DFT results

Task: estimate the r2SCAN with HSE06 band edges result for interstitial H in CaSnF6 (R-3).
Answer: zero-phonon line for hole capture in charge state -1 6.13 eV, lattice reorganization energy λ (h⁺ capture, initial q = -1) 3.46 eV, luminescence peak if a centre of charge -1 captures a hole radiatively 2.67 eV and emission FWHM at 300 K for hole capture in charge state -1 1.16 eV